First-principles data

## non-crystalline Ga-Zn oxide of metal composition Ga:Zn = 2:1, O atom (of a hydroxyl; neighbours Ga at 1.91 Å (which has 5 O), Zn at 1.94 Å (4 O); H at 0.975 Å; 0.97 Å from the defect) at interstitial H (charge +1; as a hydroxyl; nearest metals Zn at 2.3 Å, Ga at 2.4 Å, Ga at 2.9 Å, Zn at 3.0 Å and Ga at 3.1 Å), broadening of 1 eV, energy axis shifted so the ZnO peak matches experiment
LAK with a full core hole on r²SCAN geometries results
remark: such values missed their lab check; a learned potential made the glass; includes a lasting rearrangement of the glass
X-ray absorption onset E_onset at the O K edge (0.25 Mb criterion): 533.86 eV
centre of gravity of the oxygen K-edge X-ray absorption spectrum over 528–548 eV: 539.63 eV
energy of the 1st of 2 peaks in the oxygen K-edge X-ray absorption spectrum: 536.8 eV
O K-edge XAS peak position (peak 2 of 2): 542.6 eV

## amorphous phase of InGaZnO4 (3 K/ps quench), O atom (of a hydroxyl; neighbours Ga at 2.03 Å (which has 5 O), In at 2.26 Å (6 O), Zn at 2.38 Å (5 O); H at 0.968 Å; 0.97 Å from the defect) at interstitial H (charge +1; as a hydroxyl; nearest metals Ga at 2.5 Å, Zn at 2.7 Å, Zn at 2.7 Å, In at 2.8 Å and Zn at 2.8 Å), broadening of 1 eV, energy axis shifted so the ZnO peak matches experiment
r²SCAN with a full core hole results
remark: such values missed their lab check; a learned potential made the glass
X-ray absorption onset E_onset at the O K edge (0.25 Mb criterion): 533.11 eV
centre of gravity of the oxygen K-edge X-ray absorption spectrum over 528–548 eV: 539.16 eV
energy of the 1st of 3 peaks in the oxygen K-edge X-ray absorption spectrum: 535.2 eV
O K-edge XAS peak position (peak 2 of 3): 538.1 eV
O K-edge XANES peak position (peak 3 of 3): 543.4 eV

## a-In–Ga–Zn–O with cation ratio In:Ga:Zn = 2:1:1, O atom (of a hydroxyl; neighbours Ga at 1.87 Å (which has 4 O), In at 2.17 Å (6 O); H at 0.983 Å; 0.98 Å from the defect) at interstitial H (charge +1; as a hydroxyl; nearest metals Ga at 2.3 Å, In at 2.6 Å, In at 2.8 Å, Ga at 3.1 Å and In at 3.2 Å), broadening of 1 eV, energy axis shifted so the ZnO peak matches experiment
r²SCAN with half a core hole results
remark: such values missed their lab check; a learned potential made the glass; includes a lasting rearrangement of the glass
X-ray absorption onset E_onset at the O K edge (0.25 Mb criterion): 534.09 eV
centre of gravity of the oxygen K-edge X-ray absorption spectrum over 528–548 eV: 540.21 eV
energy of the 1st of 2 peaks in the oxygen K-edge X-ray absorption spectrum: 539.0 eV
O K-edge XAS peak position (peak 2 of 2): 540.9 eV

## non-crystalline Ga-Zn oxide of metal composition Ga:Zn = 1:1, O atom (neighbours Ga at 1.81 Å (which has 4 O), Zn at 1.90 Å (4 O), Zn at 1.99 Å (4 O)), non-defective cell, melt-quench realization 6, spectrum broadened by 1 eV, photon energies calibrated using the experimental ZnO peak
r²SCAN with half a core hole results
remark: such values missed their lab check; a learned potential made the glass
X-ray absorption onset E_onset at the O K edge (0.25 Mb criterion): 532.34 eV
centre of gravity of the oxygen K-edge X-ray absorption spectrum over 528–548 eV: 538.90 eV
O K-edge absorption peak energy (single peak): 536.6 eV

## amorphous Ga-Zn oxide (Ga:Zn = 5:1), O atom (neighbours Ga at 1.84 Å (which has 4 O), Ga at 1.88 Å (5 O), Ga at 1.93 Å (5 O)), defect-free, quenched sample 8, 1 eV broadening, energy scale calibrated to ZnO's measured peak
LAK with a full core hole on r²SCAN geometries results
remark: such values missed their lab check; a learned potential made the glass
X-ray absorption onset E_onset at the O K edge (0.25 Mb criterion): 532.87 eV
centre of gravity of the oxygen K-edge X-ray absorption spectrum over 528–548 eV: 538.95 eV
energy of the 1st of 2 peaks in the oxygen K-edge X-ray absorption spectrum: 535.0 eV
O K-edge XAS peak position (peak 2 of 2): 538.1 eV

## non-crystalline In-Zn oxide of metal composition In:Zn = 1:5, O atom (neighbours Zn at 1.86 Å (which has 4 O), Zn at 1.90 Å (4 O), Zn at 1.91 Å (5 O)), defect-free cell from quench 6, reconstructed into a lower-energy geometry, 1 eV spectral smearing, energy scale anchored to the experimental peak of ZnO
LAK with a full core hole on r²SCAN geometries results
remark: such values missed their lab check; a learned potential made the glass
X-ray absorption onset E_onset at the O K edge (0.25 Mb criterion): 531.51 eV
centre of gravity of the oxygen K-edge X-ray absorption spectrum over 528–548 eV: 538.69 eV
energy of the 1st of 4 peaks in the oxygen K-edge X-ray absorption spectrum: 534.1 eV
O K-edge XAS peak position (peak 2 of 4): 536.5 eV
O K-edge XANES peak position (peak 3 of 4): 537.9 eV
location of the 4th of 4 maxima in the O K-edge absorption cross-section: 546.9 eV

## a-In–Ga–Zn–O with cation ratio In:Ga:Zn = 3:2:1, O atom (neighbours Zn at 1.92 Å (which has 5 O), In at 2.14 Å (5 O), In at 2.28 Å (6 O), In at 2.44 Å (5 O)), non-defective cell, melt-quench realization 4, spectrum broadened by 1 eV, photon energies calibrated using the experimental ZnO peak
r²SCAN with half a core hole results
remark: such values missed their lab check; a learned potential made the glass
X-ray absorption onset E_onset at the O K edge (0.25 Mb criterion): 531.50 eV
centre of gravity of the oxygen K-edge X-ray absorption spectrum over 528–548 eV: 538.40 eV
energy of the 1st of 4 peaks in the oxygen K-edge X-ray absorption spectrum: 534.2 eV
O K-edge XAS peak position (peak 2 of 4): 536.5 eV
O K-edge XANES peak position (peak 3 of 4): 540.4 eV
location of the 4th of 4 maxima in the O K-edge absorption cross-section: 544.3 eV

## non-crystalline In-Ga oxide of metal composition In:Ga = 2:1, O atom (neighbours Ga at 1.81 Å (which has 4 O), Ga at 1.90 Å (4 O), In at 2.13 Å (6 O); 3.4 Å from the defect) at an O vacancy (charge 0; the missing O was bonded to 1 In and 2 Ga; nearest metals In at 1.5 Å, Ga at 1.9 Å, In at 3.2 Å, Ga at 3.2 Å and Ga at 3.4 Å), broadening of 1 eV, energy axis shifted so the ZnO peak matches experiment
LAK with a full core hole on r²SCAN geometries results
remark: such values missed their lab check; a learned potential made the glass; includes a lasting rearrangement of the glass
X-ray absorption onset E_onset at the O K edge (0.25 Mb criterion): 532.77 eV
centre of gravity of the oxygen K-edge X-ray absorption spectrum over 528–548 eV: 538.63 eV
energy of the 1st of 2 peaks in the oxygen K-edge X-ray absorption spectrum: 534.7 eV
O K-edge XAS peak position (peak 2 of 2): 536.9 eV